[r2SCAN+rVV10] free-standing (0001) film of 6 cation layers cut from layered hexagonal (P63/mmc) AlN, pristine surface, indexed using lattice parameters 3.3, 3.3 and 4.1 Å (remark: the same calculation in HSE06 missed its lab check; the k-mesh can miss a band edge): ionisation energy (from the bulk band edge, mean of both faces) = 5.03 eV
[hybrid DFT (HSE06)] B-Ta2O5, zinc dopant on a tantalum site (remark: the carriers may be the host's own; a charge may not be stable): highest stable charge = 3 e
[rev-vdW-DF2] the reaction Ti(CH3CH(CH3)O)3(CH3C(CH3)O)* → Ti(CH3CH(CH3)O)3* + CH3C(CH3)O* on Si-terminated C49-TiSi2(021) (axes a < c < b) (remark: this method missed its lab check; the barrier may be too low, as DFT didn't follow the whole path): activation barrier from the adsorbed reactant = 1.34 eV
[B2GP-PLYP-D3(BJ)//ωB97X-D3(BJ)] gaseous WFCl2⁺, triplet, cation of: dichlorofluorotungsten (remark: the singlet is spin-contaminated, so the true gap may differ much; a ground state's spin is unsure): electronic energy of the singlet relative to the triplet = 0.08 eV
[PBEsol (partly with r2SCAN force constants) + T-matrix and Boltzmann transport] zinc-blende AlAs (space group F-43m), W on Al's site, charge +1, 2 unpaired electrons, no free-carrier scattering (remark: the same calculation in r2SCAN missed its lab check on dopants that give free carriers; the defect's scattering is probably a little low; leaves out scattering by the defect's spin or reorientation): lattice thermal conductivity at 300 K (1e17 defects/cm³) = 70.1 W/(m K), lattice thermal conductivity at 300 K (1e18 defects/cm³) = 66.7 W/(m K), lattice thermal conductivity at 300 K (1e19 defects/cm³) = 51.2 W/(m K), lattice thermal conductivity at 300 K (1e20 defects/cm³) = 24.5 W/(m K), lattice thermal conductivity at 300 K (1e21 defects/cm³) = 8.15 W/(m K)
[HSE06 on r2SCAN+rVV10 geometries] the 180° domain wall on (21-30) in wurtzite Al0.333Ga0.667N, an IDB* with a kink every 2½ cells, whose step moves those kinks, one random arrangement of 216 sites (remark: not checked against measurements): wall energy = 350 mJ/m²
[DFT (r2SCAN)] amorphous indium-zinc oxide (1:3 In:Zn), H atom (of a hydroxyl; nearest O at 0.989 and 2.51 Å; its O has Zn at 2.05 Å (which has 4 O), In at 2.21 Å (6 O), Zn at 2.25 Å (5 O)) at interstitial H (charge -1; as a hydroxyl; nearest metals Zn at 2.0 Å, Zn at 2.2 Å, Zn at 2.6 Å, In at 2.6 Å and Zn at 2.7 Å) (remark: such values missed their lab check, which had only other elements; a learned potential made the glass; it may ionize in a larger cell; metals trap two of the electrons, and in HSE06 such forms are almost never as stable as charge +1): quadrupole coupling C_Q of ²H = 0.233 MHz, field-gradient asymmetry η = 0.06
[r2SCAN+rVV10] a rearranged form of fluorinated monoclinic ZrO2(-111), with F, after adsorbing 1.5 HF per nm², 1.33 nm² cell (remark: from a provisional projection): mean F-Zr ICOHP (added F bonded to 2 Zr) = -3.57 eV, mean F-Zr bond order ICOBI (added F bonded to 2 Zr) = 0.40
[optB88-vdW//r2SCAN+rVV10] amorphous HfO2 surface bearing 6.7 OH groups per nm², reaction Hf(NMe2)4 → HfC8H24N4(H)* (in which the surface's O-H bond parts, with what it took from the surface in brackets; Hf(NMe2)4 = tetrakis(dimethylamido)hafnium) at a full inhibitor layer of pivalic acid (bound by tBuCOOH + OH* → C5H9O2* + H2O; 3.3 per nm²), 1.19 nm² supercell (remark: not checked against measurements; an unconfirmed saddle; one patch of a glass that a learned potential made): transition-state energy (relative to the separated reactants) = 0.90 eV, activation barrier (from the adsorbed state) = 1.77 eV, shift of the transition-state energy by the inhibitor (inhibited less uninhibited surface, each at its best site) = 3.17 eV
[DFT (r2SCAN)] fluorine incorporated in place of oxygen in an amorphous In-Zn-O network (In-to-Zn ratio of 2 to 1), on a host O site, original nearest neighbours Zn (1.89 Å), Zn (1.98 Å), In (2.15 Å) and In (2.18 Å) (remark: a learned potential made the glass; not checked against measurements; one site in one model; in a larger cell the conduction band may take its electrons): transition level below conduction band (+1/-1) = -1.33 eV
[DFT (r2SCAN)] low-density amorphous InGaZnO4 (5.53 g/cm³), Ga atom (neighbours O at 1.82, 1.84, 1.84 and 1.88 Å; nearest metal In at 2.93 Å), melt-quench model no. 1, without defects (remark: not checked against measurements; a learned potential made the glass): initial-state Ga 1s binding-energy shift (relative to its element's mean in the defect-free film) = -0.02 eV
[scalar-relativistic MP2] Ti–Cu pair (neutral atoms, isolated), lowest-lying state found, measured from the free-atom dissociation limit (remark: not checked against measurements): interaction energy (0.5 Å apart) = 1116.2 eV, interaction energy (0.6 Å apart) = 576.8 eV, interaction energy (0.7 Å apart) = 321.0 eV, interaction energy (0.8 Å apart) = 190.4 eV, interaction energy (0.9 Å apart) = 116.9 eV, interaction energy (1 Å apart) = 71.93 eV
[r2SCAN+rVV10] P21/c monoclinic phase of ZrO2 with Sn dopants occupying 3.12% of cation sites, zero external stress, random alloy modelled by one Zr31SnO64 SQS: mean Bader charge of Sn = 2.60 e, mean Bader charge of Zr = 2.68 e, mean Bader charge of O = -1.34 e
[rev-vdW-DF2] the reaction CH3OH* → CH3O* + H* on Ru(0001) precovered with 1.3 PhEt per nm², 1.59 nm² cell, PhEt: ethylbenzene (remark: this method missed its lab check on clean surfaces' barriers; the clean surface's cell may differ in width): energy of the transition state less that on the clean surface, both relative to the gas = -0.06 eV
[r2SCAN+rVV10//rev-vdW-DF2] CH3CC adsorbed on Si-terminated MnP-type RhSi(011) (axes b < a < c) (remark: the same calculation in rev-vdW-DF2 missed its lab check): formation energy (against CH4(g) and H2(g)) = 3.96 eV
[ωB97M-V] gas-phase reaction InH2(iPr) → InH + C3H8 (remark: not checked against measurements; a structure keeps a stray imaginary mode; a lower saddle may have been missed): activation enthalpy at 298 K (one step) = 235.3 kJ/mol, Gibbs energy of activation at 298 K and 1 bar (one step) = 236 kJ/mol, Gibbs energy of activation at 500 K and 1 bar (one step) = 236 kJ/mol, Gibbs energy of activation at 700 K and 1 bar (one step) = 237 kJ/mol, activation entropy at 298 K and 1 bar (one step) = -1 J/(mol K)